compound & system & functional & remark & RMS field spread σ$_{B}$ of the whole In, Ga and H EPR hyperfine pattern about its center of gravity [mT] & standard deviation σ of the entire In, Ga and H hyperfine pattern in ESR after removing the nucleus with the largest contribution [mT] & spin PR (fraction of the ~170-atom supercell) \\
\hline
a-InGaZnO$_{4}$ (cooling rate 270 K/ps) & O vacancy (charge +1; the missing O was bonded to 3 In and 1 Ga; nearest metals In at 2.1 Å, In at 2.3 Å, Ga at 2.7 Å, In at 2.8 Å and In at 3.6 Å) & HSE06 on r2SCAN geometries & not checked against measurements; a learned potential made the glass; it may ionize in a larger cell; this form is never the stable one in HSE06 & 576.0 & 32.9 & 0.027 \\